F interstitial in a stack of monoclinic HfO2(010) between two TiN(001) electrodes, N = 9.4×10¹³ cm⁻², inside the electrode at 2.3 Å from interface 1 / r²SCAN (remark: one site in one model; the defect moves or rebonds away from this site) / shortest bond length of the F atom, to Ti: 2.18 Å / fluorine Bader charge: -0.87 e
F on N's site in a stack of monoclinic ZrO2(010) between TiN(001) electrodes with 5.5 more O per nm², in the electrode's outer plane at interface 1, at a site bonded to 5 Ti, 9.2×10¹³ per cm² / r²SCAN (remark: one site in one model) / shortest bond length of the F atom, to Ti: 2.18 Å / fluorine Bader charge: -0.86 e